Calculated properties

| compound | space group | case | functional | density of states within about 0.2 eV of the Fermi level [states/eV per atom] |
|---|---|---|---|---|
| HfNV$_2$ | Cmc2$_1$ | constrained to the HfTi$_2$N lattice | PBEsol | 0.957 |